Simulation summary

formula; case; functional; remark; nuclear quadrupole coupling constant C_Q of ⁶⁷Zn [MHz]
a-InGaZnO4 (cooling rate 270 K/ps); Zn atom (bonded to 4 O at 1.89 to 2.06 Å), defect-free, quenched sample 8; r2SCAN with semicore states; "such values missed their lab check; a learned potential made the glass"; -24.2